the reaction SiHCl3* → SiHCl2* + Cl* on Ni/Si-terminated NiSi(111) precovered with 1.9 (Cp) per nm², 1.54 nm² cell by RPBE//rev-vdW-DF2 (remark: the surface itself rearranges; the layer rearranges into a higher form than its reference, and a lower one may exist; a lower path, on which other bonds change too, may exist; the clean surface was searched harder than the layer; the saddle is mainly another motion than the bond's breaking; the clean surface's cell may differ in width) → ΔE_TS relative to the clean surface (gas-phase reference for both) 0.58 eV